First-principles data

crystal	space group	functional	unscreened free-electron (Drude) plasma energy [eV]	minimum unscreened plasma energy over polarizations [eV]	energy of the lowest-lying plasmon [eV]	percentage of solar radiation absorbed by an opaque slab [%]	visible transmittance T_vis at a film thickness of 10 nm [%]	spectral width of the indefinite-permittivity range [eV]
Ca6Si5N2	Pmmn	r2SCAN meta-GGA	2.01	0.45	12.27	66	41	0.53
Sn₂AuPdLa	I-4m2	r2SCAN meta-GGA	5.24	4.76	12.25	45	32	0.00